{"compound": "baddeleyite (ZrO2)", "system": "As_O defect, charge +2, spin 1/2, on the O site with 3 Zr at a mean 2.09 Å, about C1 symmetry, nucleus: Zr with 6 O at 2.03 to 2.34 Å and 1 As at 2.86 Å, 2.86 Å from the atom with the most spin", "method": "PBEsol on HSE06 geometries", "remark": "this charge is never the stable one", "⁹¹Zr quadrupole coupling constant CQ [MHz]": -40.8, "N↑ − N↓ in the atom's Voronoi cell [electrons]": 0.101}
{"compound": "wurtzite GaN", "space_group": "P63mc", "system": "vacancy of N next to interstitial H, net spin 0 μB at charge +2 and 1 μB at charge +1", "method": "r2SCAN", "remark": "one charge is never the lowest (negative U); from an extrapolated curve; such values missed their lab check", "relaxation energy in charge state +1, from the equilibrium geometry of charge state +2 [eV]": 1.09}